Computed values

- Zr2WO4(PO4)2 (space group Pbcn): r2SCAN shear modulus of elasticity 36.7 GPa, Young's modulus 93.1 GPa, Poisson's coefficient ν 0.27, crystallographic density D_x 3.83 g cm⁻³, bulk modulus B 63.0 GPa, universal anisotropy index A^U 0.46; vs lab value: Young's modulus 74 GPa (ceramic, sintered with MgO additive, about 97% dense), Poisson's ratio 0.25 (ceramic, about 97% dense, sintered with MgO additive), bulk modulus 61.3 GPa (298 K)
- orthorhombic La₂IrGe₃ (lanthanum iridium germanide) (space group Pmm2, #25): r2SCAN ε_2 at 3 eV excluding the intraband (Drude) term 12, ε_2 at 5 eV excluding the intraband (Drude) term 9.7